According to PET-OMAD-S (machine-learned potential), TiRh2CuAl8 in Cmmm has an atomic volume of 17 Å³ per atom.

At the PBE+U level, Cd3Co3B4O12 in R3 shows an E_f of -2.0 eV/atom.

At the optB88-vdW level, HfMoPb₂S₄ in P6̄m2 (under uniaxial strain of +1.5% in the [11̄00] direction) shows a D(E) averaged from about 0.2 eV below to about 0.2 eV above EF of 0.624 states/eV per atom, a strain energy of 1.766 meV per atom and a uniaxial tensile stress (negative in compression) of 1.524 GPa.

According to r2SCAN+D4, lanthanum oxide (La₂O₃) in P3̄m1 (+2.4% equibiaxial strain in (101̄0)) has a lowest optical phonon frequency at Γ (imaginary shown as negative) of 98.94 cm^-1.